Computed values

Crystal & Space group & System & Theory & Remark & Result \\
\hline
L10 NiCu & - & +1% uniaxial strain along [110] & optB88-vdW & doubtful & N(E) within ~0.2 eV of EF 1.190 states/eV per atom \\
TaWS3Se & - & sheet, -1% uniaxial strain in its plane, at right angles to a shortest lattice vector & PBE & - & N(E) within ~0.2 eV of EF 0.496 states/eV per atom; energy relative to the unstrained structure 1.249 meV atom⁻¹; uniaxial stress as force per unit width (positive for tension) -1.134 N/m \\
HfCo₂ & Fd-3m & - & r²SCAN & - & N(E) within ~0.2 eV of EF 1.317 states/eV per atom \\
MgLi₆Zn & P4/mmm & on the lattice of MgAg6Zn & LAK & - & N(E) within ~0.2 eV of EF 0.359 states/eV per atom \\
TaN & P6₃/mmc & -4.5% biaxial strain in the (0001) plane & r²SCAN & - & N(E) within ~0.2 eV of EF 0.170 states/eV per atom; Fermi velocity averaged over the Fermi surface 6.384 10⁵ m/s; energy relative to the unstrained structure 121.4 meV atom⁻¹; mean biaxial stress (tension positive) -43.48 GPa \\
ZrTi₂N₃ & Immm & - & WC & - & N(E) within ~0.2 eV of EF 0.410 states/eV per atom \\
Nb₂CN & Pmc2₁ & at 4.5 GPa & LDA & - & N(E) within ~0.2 eV of EF 0.620 states/eV per atom \\
SrCaTa₂O₆ & I-42m & on the lattice of SrCaRu2O6 & PBEsol & - & N(E) within ~0.2 eV of EF 0.266 states/eV per atom \\